First-principles data

r2SCAN + Landauer transport gives Ru(hcp)(0001) / a-Ti2ON, about 10 Å, melt-quenched / Ru(hcp)(0001) (mean of 3 small samples, listed from the bottom up, close-packed rows parallel) (remark: this method missed its lab check on sharp joins of pure metals; a learned potential made the glass; the film is partly ordered) a specific resistance of 5.95 fΩ m².

PBEsol + Landauer transport gives the Ti-terminated (111) interface of NaCl-structure TiN with (111)-oriented FCC Ir (listed from the bottom up, matched at 13:16 surface cells, strained by up to 0.4%, each crystal's close-packed rows turned from the last one's by 14°) (remark: the same calculation in r2SCAN missed its lab check on sharp joins of pure metals; an idealized interface) a specific resistance of 0.828 fΩ m², a mean electron reflection probability (incident from the lower TiN) of 48.5 %, a mean electron reflection probability (incident from the upper Ir) of 64.3 % and a Landauer conductance per area of 0.6808 ×10¹⁵ S/m².

r2SCAN + Landauer transport predicts that the asymmetric 41.0° grain boundary (1 -11 7)/(3 -3 1) (Σ57) in bcc Mo (remark: this method missed its lab check; a form of nearly equal energy has another resistance) has a specific resistance of 0.997 fΩ m², a mean electron reflection probability (incident from the (1 -11 7) grain) of 54.5 %, a mean electron reflection probability (incident from the (3 -3 1) grain) of 54.0 % and a Landauer conductance per area of 0.5439 ×10¹⁵ S/m².

PBEsol + Landauer transport gives the Σ73 (1 1 12)[1-10] symmetric tilt grain boundary in bcc Ta (remark: the same calculation in r2SCAN missed its lab check) a specific resistance of 0.489 fΩ m², a mean electron reflection probability of 47.0 % and a Landauer conductance per area of 0.9622 ×10¹⁵ S/m².

PBEsol + Landauer transport predicts that the bcc Mo(110) / one sheet of graphene / bcc W(110) junction (listed from the bottom up, matched at 8:11:8 surface cells, strained by up to 2.3%, each crystal's close-packed rows turned from the last one's by 11° then 11°, taking the sheet's zigzag rows) (remark: the same calculation in r2SCAN missed its lab check on sharp joins of pure metals; an idealized interface; a layer is distorted or partly rebuilt) has a specific resistance of 2.02 fΩ m², a mean electron reflection probability (incident from the lower Mo) of 72.0 %, a mean electron reflection probability (incident from the upper W) of 63.1 % and a Landauer conductance per area of 0.3341 ×10¹⁵ S/m².

LAK + Landauer transport gives the Al-terminated θ-CuAl2(110) / MnP-type NiSi(010) junction (listed from the bottom up, matched at 4:3 surface cells, strained by up to 2.5%, each crystal's close-packed rows turned from the last one's by 13°) (remark: the same calculation in r2SCAN missed its lab check on sharp joins of pure metals; an idealized interface; may not be converged) a specific resistance of 1.77 fΩ m², a mean electron reflection probability (incident from the lower CuAl2) of 65.0 %, a mean electron reflection probability (incident from the upper NiSi) of 43.2 % and a Landauer conductance per area of 0.3066 ×10¹⁵ S/m².

LAK + Landauer transport predicts that the (023) twin boundary in C54 TiSi2 (with a the shortest axis and c the longest) (remark: the same calculation in r2SCAN missed its lab check on pure metals' clean boundaries) has a specific resistance of 2.01 fΩ m², a mean electron reflection probability of 54.8 % and a Landauer conductance per area of 0.2721 ×10¹⁵ S/m².

LDA + Landauer transport gives the bcc Mo(110) / about 7 Å of melt-quenched MoO2 / bcc W(110) junction (the lowest in energy of 3 small samples, listed from the bottom up, strained by up to 0.3%, close-packed rows parallel) (remark: the same calculation in r2SCAN missed its lab check on sharp joins of pure metals; a learned potential made the glass; the film has reacted with the leads; its magnetic state is unsure) a specific resistance of 5.71 fΩ m², a mean electron reflection probability (incident from the lower Mo) of 87.4 %, a mean electron reflection probability (incident from the upper W) of 84.1 % and a Landauer conductance per area of 0.1502 ×10¹⁵ S/m².

PBEsol + Landauer transport gives the CsCl-type NiAl(110) / C11b MoSi2(110) junction (listed from the bottom up, matched at 8:5 surface cells, strained by up to 1.7%, each crystal's close-packed rows turned from the last one's by 24°) (remark: the same calculation in r2SCAN missed its lab check on sharp joins of pure metals; an idealized interface; sensitive to the cell, as the crystal has few channels) a specific resistance of 9.91 fΩ m², a mean electron reflection probability (incident from the lower NiAl) of 93.4 %, a mean electron reflection probability (incident from the upper MoSi2) of 43.6 % and a Landauer conductance per area of 0.06916 ×10¹⁵ S/m².

LAK + Landauer transport predicts that the Σ3 (55-4)/(-1-18)[1-10] asymmetric tilt grain boundary in bcc W (remark: the same calculation in r2SCAN missed its lab check) has a specific resistance of 1.54 fΩ m², a mean electron reflection probability (incident from the (55-4) grain) of 52.5 %, a mean electron reflection probability (incident from the (-1-18) grain) of 55.0 % and a Landauer conductance per area of 0.3494 ×10¹⁵ S/m².

r2SCAN + Landauer transport gives the (11-21)[1-100] symmetric tilt grain boundary in hcp Os (remark: this method missed its lab check) a specific resistance of 0.559 fΩ m², a mean electron reflection probability of 41.5 % and a Landauer conductance per area of 0.7417 ×10¹⁵ S/m².

PBEsol + Landauer transport predicts that the Ir2Si-terminated MnP-type IrSi(101) / 2.4 O atoms per nm² / Ir2Si-terminated MnP-type IrSi(101) junction (listed from the bottom up, close-packed rows parallel, the two leads aligned) (remark: the same calculation in r2SCAN missed its lab check on sharp joins of pure metals; an idealized interface; may not be converged) has a specific resistance of 5.92 fΩ m², a mean electron reflection probability of 60.1 % and a Landauer conductance per area of 0.1016 ×10¹⁵ S/m².

r2SCAN + Landauer transport predicts that the Si-terminated fluorite CoSi2(111) / C11b MoSi2(110) junction (listed from the bottom up, matched at 4:3 surface cells, strained by up to 2.2%, close-packed rows parallel) (remark: this method missed its lab check on sharp joins of pure metals; an idealized interface; sensitive to the cell, as the crystal has few channels; a lower structure may exist) has a specific resistance of 9.68 fΩ m², a mean electron reflection probability (incident from the lower CoSi2) of 91.6 %, a mean electron reflection probability (incident from the upper MoSi2) of 40.0 % and a Landauer conductance per area of 0.06800 ×10¹⁵ S/m².

LAK + Landauer transport predicts that the asymmetric 30.0° tilt grain boundary about [0001], (1 -2 1 0)/(1 -1 0 0) in hcp Ru (remark: the same calculation in r2SCAN missed its lab check) has a specific resistance of 0.895 fΩ m², a mean electron reflection probability (incident from the (1 -2 1 0) grain) of 56.9 %, a mean electron reflection probability (incident from the (1 -1 0 0) grain) of 55.8 % and a Landauer conductance per area of 0.6294 ×10¹⁵ S/m².

r2SCAN + Landauer transport gives the asymmetric 61.9° grain boundary (1 -5 5)/(-7 -1 1) (Σ17) in CsCl-type OsAl (remark: this method missed its lab check on pure metals' clean boundaries; a form of nearly equal energy has another resistance) a specific resistance of 1.95 fΩ m², a mean electron reflection probability (incident from the (1 -5 5) grain) of 73.0 %, a mean electron reflection probability (incident from the (-7 -1 1) grain) of 71.0 % and a Landauer conductance per area of 0.3698 ×10¹⁵ S/m².

LAK + Landauer transport predicts that the Σ19 (116)[1-10] symmetric tilt grain boundary in rock-salt TiN (remark: the same calculation in r2SCAN missed its lab check on pure metals' clean boundaries) has a specific resistance of 2.15 fΩ m², a mean electron reflection probability of 71.6 % and a Landauer conductance per area of 0.3333 ×10¹⁵ S/m².

LAK + Landauer transport gives the Σ51 (1 1 10)[1-10] symmetric tilt grain boundary in bcc Nb (remark: the same calculation in r2SCAN missed its lab check) a specific resistance of 0.558 fΩ m², a mean electron reflection probability of 51.5 % and a Landauer conductance per area of 0.9242 ×10¹⁵ S/m².

PBEsol + Landauer transport gives the bcc Mo(110) / 4 atomic planes of hcp Re(0001) / bcc Mo(110) junction (listed from the bottom up, matched at 14:15:14 surface cells, strained by up to 0.9%, each crystal's close-packed rows turned from the last one's by 11° then 11°) (remark: the same calculation in r2SCAN missed its lab check on sharp joins of pure metals; an idealized interface) a specific resistance of 1.24 fΩ m², a mean electron reflection probability of 59.7 % and a Landauer conductance per area of 0.4817 ×10¹⁵ S/m².

LAK + Landauer transport gives the intrinsic stacking fault on (1 1 1) with displacement vector 1/6[1 1 -2] in fcc Al (remark: the same calculation in r2SCAN missed its lab check) a specific resistance of 0.106 fΩ m², a mean electron reflection probability of 12.7 % and a Landauer conductance per area of 1.199 ×10¹⁵ S/m².

PBEsol + Landauer transport predicts that the RuAl(110)/O/RuAl(110) sandwich (CsCl-type RuAl, 14.3 O atoms per nm²) (listed from the bottom up, close-packed rows parallel) (remark: the same calculation in r2SCAN missed its lab check on sharp joins of pure metals; an idealized interface; its magnetic state is unsure; a lower structure may exist) has a specific resistance of 5.99 fΩ m², a mean electron reflection probability of 89.1 % and a Landauer conductance per area of 0.1488 ×10¹⁵ S/m².

LAK + Landauer transport predicts that the (11-21) twin boundary in WC-type MoP (remark: the same calculation in r2SCAN missed its lab check on pure metals' clean boundaries) has a specific resistance of 1.13 fΩ m², a mean electron reflection probability of 41.7 % and a Landauer conductance per area of 0.3676 ×10¹⁵ S/m².

r2SCAN + Landauer transport gives the asymmetric 35.4° grain boundary (1 -4 1)/(-11 -4 5) (Σ27) in L12 Al3Li (remark: this method missed its lab check on pure metals' clean boundaries; a form of nearly equal energy has another resistance) a specific resistance of 0.756 fΩ m², a mean electron reflection probability of 41.0 % and a Landauer conductance per area of 0.5422 ×10¹⁵ S/m².

LAK + Landauer transport gives the Σ25 (534)[11-2] symmetric tilt grain boundary in fcc Cu (remark: the same calculation in r2SCAN missed its lab check) a specific resistance of 0.230 fΩ m², a mean electron reflection probability of 20.5 % and a Landauer conductance per area of 0.8903 ×10¹⁵ S/m².

r2SCAN + Landauer transport gives the (31-44) twin boundary in hexagonal close-packed hafnium (remark: this method missed its lab check) a specific resistance of 2.30 fΩ m², a mean electron reflection probability of 54.7 % and a Landauer conductance per area of 0.2381 ×10¹⁵ S/m².